{"compound": "Hf-doped wurtzite Al0.67Sc0.33N with Hf on 6.25% of cation sites and charge-compensating vacancies on 2.08% of cation sites", "system": "zero external stress, random alloy modelled by one Al28Sc16Hf3N48 SQS", "method": "DFT-HSE06", "remark": "this method missed its lab check", "theoretical band gap (counting any defect levels) [eV]": 3.7}
{"compound": "orthorhombic Pca2_1 ZrO2 with La and Ge on 6.25% and 3.12% of the cation sites and compensating V_O on 1.56% of the O sites", "system": "zero external stress, random alloy modelled by one Zr29La2GeO63 SQS", "method": "DFT-HSE06", "remark": "not checked against measurements; the polar phase is strongly distorted", "theoretical band gap (counting any defect levels) [eV]": 5.4}